compound	case	theory	remark	nuclear quadrupole coupling constant C_Q of ⁶⁷Zn [MHz]	electric field gradient asymmetry parameter
InGaZnO₄ (amorphous, quench rate = 270 K/ps)	Zn atom (neighbours O at 1.99, 2.00 and 2.17 Å; H at 1.73 Å; nearest metal Zn at 2.72 Å; 1.73 Å from the defect) at an O vacancy holding one H (charge -1; as H on metal; the missing O was bonded to 2 In and 2 Zn; nearest metals Zn at 1.8 Å, In at 2.1 Å, Zn at 2.1 Å, In at 2.4 Å and Ga at 3.3 Å)	r2SCAN	such values missed their lab check; a learned potential made the glass; it may ionize in a larger cell; metals trap two of the electrons, and in HSE06 such forms are almost never as stable as charge +1	17.5	0.67